transition-state theory on r2SCAN+rVV10 (no better than guessing on published processes) gives the initial uptake of RuO4 after the inhibitor methanesulfonic acid (100 Pa; a full layer wherever it stays) on clean Cu(111) vs. methylated amorphous SiO2 as a proxy for SiOCH, with Si-CH3 and OH densities of 2.8 and 1.4 nm⁻² (p_precursor = 10 Pa) (remark: this method missed its lab check on sticking probabilities; first steps on ideal surfaces, not a film's selectivity; one patch of a glass that a learned potential made; the slab may have a lower form; this approach missed its lab check on selectivity; uptake on Cu(111) is rough; uptake on SiOCH may be too low) a base-10 logarithm of the uptake rate on Cu(111) relative to SiOCH at 150 °C of 0.0 and a base-10 logarithm of the uptake rate on Cu(111) relative to SiOCH at 250 °C of 0.2.